| formula | symmetry | system | theory | remark | result |
|---|---|---|---|---|---|
| Zn6Se2TeS3 | P1, #1 | - | DFT (LDA) | doubtful: it includes the strain energy of another functional's geometry | energy of formation -0.71 eV per atom |
| boron monophosphide (BP) | P63/mmc, #194 | at 2 GPa | optB88-vdW | - | density of states within about 0.2 eV of the Fermi level 0.282 states/eV per atom; mean Fermi velocity 10.51 10⁵ m/s |